Computed values

When the Si⁰–Si²⁺–O migration pathway for sulfur at the interface of (001)-oriented silicon with SiO2 (model B, entry 45: Si–Si = 2.33 Å, Si–O–Si = 149°) is calculated with r2SCAN (VASP, on a learned potential's structure, mesh: 4), the migration barrier is 2.78 eV.

When C hopping along Si⁰-Si²⁺-O at a Si(001)/SiO2 interface, model A (entry 38: Si-Si 2.34 Å, Si-O-Si 143°) is calculated with PET-MAD (a learned potential), the migration barrier is 3.75 eV.

When the interfacial Si diffusion step in Si(110)/SiO2 model D with -0.1% strain (route Si²⁺–O–Si³⁺, across #12, θ(Si–O–Si) = 134°) is calculated with r2SCAN (VASP, on a learned potential's structure, mesh: 2), the migration barrier is 1.11 eV.

When O jump via Si(0)-Si(1+)-O (Si(111)/SiO2 interface, model E, entry #21, r(Si-Si) = 2.38 Å, θ(Si-O-Si) = 127°) at strain ε = -1.5% is calculated with r2SCAN (VASP, on a learned potential's structure, mesh: 2), the migration barrier is 5.25 eV.

We ran r2SCAN (VASP, on a learned potential's structure) on the Si⁰ → Si²⁺ → O hop of Se in Si(110)/SiO2 interface model C (entry 10, d_Si-Si = 2.40 Å, θ_Si-O-Si = 135°) and found that its migration barrier is 1.76 eV.

When C hopping along NH(for O)-Si⁴⁺-NH(for O) at a Si(001)/SiO2 interface, model A (around 4: Si-O-Si 126° and 162°) at -2.9% strain is calculated with HSE06 (VASP, on a learned potential's structure), the migration barrier is 2.94 eV.

When Si diffusion at the SiO2/Si(001) interface via the CH2–Si⁴⁺–O path with CH2 replacing one O (model A, around 7, ∠Si–O–Si = 131° and 134°) is calculated with HSE06 (CP2K, on relaxed structures, auxiliary basis: admm-tz2p, force limit: 0.02), the migration barrier is 0.88 eV.

When As diffusion jump via Si⁰–Si³⁺–O at the SiO2/Si(110) interface (model C, entry 40, d(Si–Si) = 2.34 Å, ∠Si–O–Si = 140°) is calculated with DFT-HSE06, the migration barrier is 1.59 eV.